{"formula": "the aqueous equilibrium [In(NH3)3(H2O)3]³⁺ ⇌ [In(NH3)3(OH)(H2O)2]²⁺ + H⁺", "xc": "ωB97M-V/SMD//B3LYP-D4 with no outer waters and a literature proton hydration energy", "remark": "this method missed its lab check; the method's mean absolute error on like measurements is 4.1 log units", "dissociation constant (pKa, 25 °C)": 1.2, "standard free energy of reaction (ΔG°_r, 25 °C) [kJ mol⁻¹]": 6.6}
{"formula": "the aqueous equilibrium C6H6N3⁺ ⇌ C6H5N3 + H⁺", "case": "ligand, in any protonation state: benzotriazole", "xc": "LC-ωPBE-D3(BJ)/SMD//B3LYP-D4 with no outer waters and a literature proton hydration energy", "remark": "the same calculation in ωB97M-V/SMD missed its lab check; the method's mean absolute error on like measurements is 3.8 log units", "dissociation constant (pKa, 25 °C)": -0.3}
{"formula": "aqueous protolytic equilibrium [Fe(C5H7O2)(H2O)4]²⁺ ⇄ [Fe(C5H7O2)(OH)(H2O)3]⁺ + H⁺", "case": "ligand, in any protonation state: acetylacetonate", "xc": "r²SCAN-D4/SMD//B3LYP-D4 with 12 explicit outer waters", "remark": "the same calculation in ωB97M-V/SMD missed its lab check; the method's mean absolute error on like measurements is 2.6 log units", "dissociation constant (pKa, 25 °C)": 3.3}
{"formula": "acid-base equilibrium [GeCl3(OH)2]⁻ + H2O ⇌ H⁺ + [GeCl3(OH)3]²⁻ in water", "xc": "PBE0-D3(BJ)/SMD//B3LYP-D4 with no outer waters and a literature proton hydration energy", "remark": "the same calculation in ωB97M-V/SMD missed its lab check; the method's mean absolute error on like measurements is 4.1 log units", "dissociation constant (pKa, 25 °C)": 14.7}